Calculated properties

1. bare α-quartz SiO2(0001), closed by siloxane bridges, etch step (*O)2SiF2 + HF(g) + NH3(g) → (*O)SiF3 + *OH + NH3(g) (HF breaking the Si-O back bond, with NH3 as the proton's relay; once the site has reacted with 2 HF), 1.44 nm² cell: r²SCAN+rVV10 (remark: the saddle covers only a later part of the step) zero-point correction to the activation barrier (from the start of the path) -0.11 eV, change in zero-point energy from the separated reactants to the transition state 0.14 eV
2. Ge(100)-(2×1), with one H on each dimer atom, reaction Ge-H* + ZnEt2 → Ge-Et* + ZnHEt (ligand's swap with surface hydrogen), 1.28 nm² cell: r²SCAN+rVV10 ZPE(TS) − ZPE(adsorbed state) -0.03 eV, ZPE correction to the apparent activation barrier, measured from the separated reactants -0.03 eV, ZPE contribution to the adsorption energy of the precursor state before reaction 0.00 eV, difference in zero-point energy between the separated products and the separated reactants (products minus reactants) 0.00 eV